DFT results

[DFT (PBEsol)] ordered Cu₂Al₀.₅Ga₀.₅ (Pmmm, #47): bulk modulus = 143 GPa
[DFT-LDA] Bi2AsSeCl (I-4m2): volume = 26.6 Å³ per atom
[r2SCANh] RbGdS₂ (P6₃/mmc, #194): largest spin moment on one atom = 6.798 μB
[DFT (PBEsol)] Ba₂MnSe₄ (Fmmm, #69) (remark: not the ground state): energy of formation = -1.29 eV per atom
[MACE-MPA-0 (machine-learned potential)] Ti₄Ag₃AuGa₈ (I4/mmm, #139) (remark: without LO-TO splitting): top optical phonon = 199 cm⁻¹
[PBEsol+D3(BJ)] Cu₂CdSiTe₄ (Ama2, #40): energy of formation = -0.03 eV per atom
[hybrid DFT (HSE06)] Zn3SeTe2 (C222), +0.75% biaxial strain in the (001) plane: volume = 24.5 Å³ per atom
[DFT-LDA] face-centered cubic Ar, +1.6% biaxial strain in the (111) plane: hole mass (harmonic mean over directions) = 1.886 m_e, energy relative to the unstrained cell = 0.654 meV/atom, mean in-plane stress, positive in tension = 0.206 GPa